Simulation summary

formula, system, theory, remark, result
m-HfO2 (P21/c), "lattice-matched to the polar phase's (101) plane under +3% biaxial strain, in its own preferred orientation by energy", r2SCAN+rVV10, -, mean qB(Hf) 2.72 e; mean qB(O) -1.36 e
gaseous TaCl4(NC4H8), name: tetrachloro(pyrrolidino)tantalum, ωB97X-D3(BJ), -, maximum Cl-Ta-N angle 111 degrees
formation of cyclo[CH(SiH2)CHCHCHCH]* and H* from cyclo[CH(SiH3)CHCHCHCH]* on the Si termination of tetragonal MoSi2(112), -, RPBE//rev-vdW-DF2, -, activation barrier relative to the adsorbed reactant 1.42 eV; ETS − E(gas-phase reactant) 0.81 eV
gaseous Cu(CH3CH(CH3)NC(CH3)NC(CH3)CH3), -, ωB97M-V//ωB97X-D3(BJ), -, multiplicity of the most stable spin state 2
3C-silicon carbide, "substitutional O on the C site, 3C polytype, charge +1, spin 1/2, about Td symmetry, nucleus: C with 4 Si at 1.88 to 1.89 Å, 3.5 Å from the atom with the most spin, mean of 12 alike", HSE06, the cell is far too small for this state, ¹³C Fermi contact term a 1.54 MHz; ¹³C anisotropic hyperfine parameter b (A∥ = a + 2b) -0.06 MHz; N↑ − N↓ in the atom's Voronoi cell 0.002 electrons; p contribution to the site's PAW-sphere spin magnetisation -0.001 electrons
clean (101) facet of anatase-phase TiO2, "ordered monolayer of the thiol C4H10S (R-SH → RS* + H*, R = butyl, H* on a surface anion), surface density 3.45 molecules per nm², 2 in each cell", rev-vdW-DF2, "protons moved, so the layer isn't quite the equation's product", n(gauche) for the tail bonds 0 per cell; average number of bonds to the surface 1 per molecule; mean S_ads–Ti_surf bond length 2.58 angstrom
an O vacancy with added F near the interface of amorphous Al2O3 on bixbyite In2O3(001), 2.4 Å into the bixbyite In2O3 from interface 1, HSE06, one site in one model, "net spin polarization N↑ − N↓ in charge state +1 0.00 Bohr magnetons; F–In bond length, the shortest bond of the F atom, in charge state +1 2.228 angstrom; IAO charge of the F atom, charge state +1 -0.50 e"
reaction CH3C(O)O* + O* → CH2C(O)O* + OH* on the Ir(111) surface, -, RPBE//rev-vdW-DF2, not checked against measurements, "reaction energy E_rxn, non-interacting separate adsorbates 1.01 eV"
"dried a-SiO2 with strained, exposed Si atoms and 1.4 free OH groups per nm²", "O atom (bonded to C and Hf, and to Si of the surface; O-C 1.43 Å, O-Hf 2.09 Å, O-surface Si 1.85 Å) of intact adsorbed Hf(OMe)4, surface coverage 0.69 nm⁻²", HSE06 ΔSCF on r2SCAN+rVV10 geometries, "not checked against measurements; one small patch, and a learned potential made the glass; the surface is metastable, as it has a lower form; at best metastable, as a reacted form is lower", EB(O 1s) − EB(O 1s of O bonded to C and Hf in Hf(OMe)4 gas) 2.02 eV
an isolated pair of neutral Ag and In atoms, "lowest electronic state found, head-on collision, by centre-of-mass energy", scalar-relativistic CCSD(T), not checked against measurements, distance of closest approach at 1 eV 2.031 angstrom; distance of closest approach at 3 eV 1.921 angstrom; distance of closest approach at 10 eV 1.726 angstrom; distance of closest approach at 30 eV 1.501 angstrom; distance of closest approach at 100 eV 1.229 angstrom; distance of closest approach at 300 eV 0.969 angstrom
"indium zinc oxide (amorphous, 1 In per 2 Zn)", "O atom (bonded to 2 In and 2 Zn; 2.57 Å from the defect) at an O vacancy (charge +2; the missing O was bonded to 4 In; nearest metals In at 2.1 Å, In at 2.2 Å, In at 2.4 Å, In at 2.8 Å and Zn at 3.0 Å)", LAK on r2SCAN geometries, such values missed their lab check; a learned potential made the glass; includes a lasting rearrangement of the glass, ¹⁷O C_Q 3.55 MHz
"Re-doped 2H-MoS2 (P63/mmc, 12.5% of Mo sites substituted, 2.3×10²¹ cm⁻³)", "layered bulk crystal, periodic neutral dopants, pristine r2SCAN+rVV10 cell, no SOC", HSE06 on r2SCAN+rVV10 geometries, not checked against measurements, "ratio of doped to pristine band group velocity at the Fermi level, with supercell folding corrected for 1.09; spectral weight of the unfolded band at the Fermi surface 83 %; Re contribution to the band at the Fermi level 15 %; band weight on replaced host atom (undoped, at FS) 8.9 %"
Ce-substituted Hf0.5Zr0.5O2 with the tetragonal P42/nmc structure and an Ce cation fraction of 12.5%, "film constrained in plane to the (111) net of the polar phase, biaxially strained by -2%, own lowest-energy orientation, alloy modeled by one Hf14Zr14Ce4O64 SQS", GGA-PBEsol, "the same calculation in r2SCAN+rVV10 missed its lab check; the tetragonal cell is distorted, and is tetragonal only on average", "tr(ε^S)/3 (static, relative) 38.0; static κ normal to the film at fixed strain, fourfold axis about 55° off the film normal 42.5; lowest principal static κ at fixed strain 21.1; intermediate principal value of the clamped static dielectric tensor 39.2; highest principal static k value at fixed strain 53.6"
reaction CH2CCH* + O* → CHCCH* + OH* on the Mo(110) surface, -, RPBE//rev-vdW-DF2, -, activation energy Ea (reference: reactants adsorbed separately) 1.72 eV
gaseous SiH2=NH, name: silanimine, ωB97M-V without VV10//ωB97X-D3(BJ), -, μ 2.55 D; mean static electronic polarizability volume α′ 5.67 Å3
cassiterite (tin dioxide), "O self-interstitial, charge 0, C2 symmetry, atom: the defect's O, with 1 O and 2 Sn as neighbours", r²SCAN, -, on-site IFC along the stiffest principal axis (rest of the lattice fixed) 27.2 eV/Å²; on-site force constant along the intermediate principal axis (all other atoms fixed) 14.7 eV/Å²; on-site force constant along the softest direction (all other atoms fixed) 4.97 eV/Å²
gaseous Mo(C2H4), name: (ethylene)molybdenum, r2SCAN-D4//ωB97X-D3(BJ), not checked against measurements, vertical ionisation energy (VIE) 7.23 eV; adiabatic IE 6.68 eV; vertical electron affinity 0.37 eV
"Pca2₁ ZrO2 with 6.25% Gd on cation sites, compensated by vacancies on 1.56% of O sites", "(111)-oriented film at 0% biaxial strain, single Zr30Gd2O63 special quasirandom structure, lowest unconstrained polarization-switching path found for 32 formula units", r²SCAN, not checked against measurements, "transition-state energy for polarization switching, relative to the initial polar state 16.4 meV per formula unit"
gas-phase reaction RuCp2 → RuCp + Cp, -, a collision-limit estimate on r2SCAN-D4//PBE0-D3(BJ) with Lindemann falloff, not checked against measurements, "log10 of an upper bound on the rate constant in s⁻¹ at 300 °C, in 100 Pa of N2 -30.1"
gaseous Ir(Me-amd)(C2H4), "name: (N,N'-dimethylacetamidinato)(ethylene)iridium", B2GP-PLYP-D3(BJ)//ωB97X-D3(BJ), not checked against measurements; an electronic state is unsure, vertical ionisation energy (VIE) 6.63 eV
OH⁻ attack on SiH(SiH3)2-H (a cluster representing silicon) with Si–H cleavage in water, "associative pathway, 2 additional explicit waters, etchant concentration 1 mol/L", ωB97M-V/SMD//B3LYP-D4, "this method missed its lab check; no saddle was found, so a constrained structure stands in for it", "ΔE(TS2, Si–H cleavage) relative to separated reactants 15.3 kJ mol⁻¹"
"antipolar orthorhombic (Pbca) HfO2 with Al on 12.5% of the cation sites and compensating vacancies on 3.12% of the O sites, with the dopants filling adjacent cation planes in turn, normal to the polar phase's b axis", "stress-free, Hf28Al4O62 cell", GGA-PBEsol, not checked against measurements, "energy difference from the polar Pca2_1 phase, E − E(Pca2_1) 5.5 meV per formula unit"
the second transition state in the aqueous cleavage of the Ta-O bond of TaO(OH)2-OTaO(OH)2 (a cluster model of Ta2O5) by NH2OH (by its O), "3 further explicit waters, etchant at 1 mol/L, a path on which the metal first binds the new group; at this point: H transfer", B3LYP-D4/C-PCM, -, length of the Ta–O bond to the leaving group 2.045 angstrom; magnitude of the imaginary frequency ν‡ 793 1/cm
zincblende boron phosphide, "substitutional Be on the B site, charge state -1, free-carrier scattering neglected, defect concentration 1 × 10²⁰ cm⁻³", PBEsol (partly with r2SCAN force constants) + T-matrix and Boltzmann transport, the same calculation in r2SCAN missed its lab check on dopants that give free carriers, 300 K lattice thermal conductivity with phonon MFPs boundary-limited to 20 nm 30.0 W/(m K); 300 K lattice thermal conductivity with phonon MFPs boundary-limited to 100 nm 80.3 W/(m K); 300 K lattice thermal conductivity with phonon MFPs boundary-limited to 1000 nm 188 W/(m K)
reaction Ru(EtCp)* + H* → Ru* + EtCpH* on Al-terminated RuAl(100), EtCpH: 1-ethylcyclopentadiene, optB88-vdW//rev-vdW-DF2, this method puts whole depositions too far uphill, "reaction energy E_rxn, non-interacting separate adsorbates 1.49 eV"
alpha-gallium nitride, "Ga on the N site, spin magnetic moments of 1 and 2 μB in charge states +3 and +2, respectively, metastable in charge state +2", DD-r2SCAN + one-dimensional multiphonon theory with HSE06 coupling, "one charge is never the lowest (negative U); one vibration describes it poorly; from an extrapolated curve; other routes probably dominate; depends on where the coupling is taken; such values missed their lab check badly, and real capture can be far faster", direct MPE electron capture cross section at 300 K (initial charge +3) 6.2e-22 cm²
amorphous In-Ga-Zn-O (In:Ga:Zn = 4:1:1), "O atom (bonded to 3 In and 1 Ga; 3.41 Å from the defect) at interstitial H (charge -1; as H on metal; nearest metals In at 1.8 Å, In at 2.0 Å, In at 2.4 Å, In at 3.2 Å and In at 3.6 Å)", r²SCAN, "not checked against measurements; a learned potential made the glass; the structure isn't a minimum in HSE06; usually not the lowest form at this charge; includes a lasting rearrangement of the glass; without the cell's charged background, about 0.2 eV higher per unit of positive charge; with the core hole its sign may differ", initial-state oxygen 1s core-electron binding energy minus its mean value in the film without defects 0.04 eV; initial-state O 1s core-level shift (CLS) from the same atom's binding energy in the pristine structure -0.13 eV
gas-phase reaction Ga(NMe2)2(OiPr) → Ga(NMe2)2 + OiPr, -, a collision-limit estimate on ωB97M-V//PBE0-D3(BJ), not checked against measurements, log10 of the upper-bound first-order rate constant (s⁻¹) in the high-pressure limit at 200 °C -22.2; log10 of the upper-bound first-order rate constant (s⁻¹) in the high-pressure limit at 300 °C -14.8; log10 of the upper-bound first-order rate constant (s⁻¹) in the high-pressure limit at 400 °C -9.6
P in place of one Nb atom 4.6 Å below the Nb(110) surface, -, r2SCAN+rVV10 on rescaled rev-vdW-DF2 geometries, the same calculation in rev-vdW-DF2 missed its lab check on pure metals, "substitutional impurity formation energy (μ_P set by gaseous PH3 minus 3/2 H2, μ_Nb by bulk solid Nb) -1.54 eV"
third transition state in the aqueous cleavage of the Si-Si bond of SiH(OSiH3)2-SiH3 (a cluster model of silicon's native oxide) by HF2⁻, "3 further explicit waters, etchant at 1 mol/L, associative path; at this point: 2 H transfers", ωB97M-V/SMD//B3LYP-D4, -, IAO atomic charge at the Si centre 1.74 e; q_IAO(leaving Si) -0.17 e
electron-induced loss of a singly charged chlorine cation from gas-phase ZrH3Cl leaving neutral ZrH3 and 2 free electrons, -, r2SCAN-D4//ωB97X-D3(BJ), not checked against measurements, thermochemical onset at 0 K 18.33 eV
adsorbate-free W(110), "Si atom (in C3H9Si; bonded to 3 C, and to 3 W of the surface) of reacted SiHMe3 (split into C3H9Si (on W) and H (on W)), surface coverage 0.88 nm⁻²", PBEsol ΔSCF on r2SCAN+rVV10 geometries, "its lab check passed, but had no case like this; other products may be lower", Si 2p3/2 XPS peak position on a Fermi-referenced binding-energy scale calibrated with one measured line 99.94 eV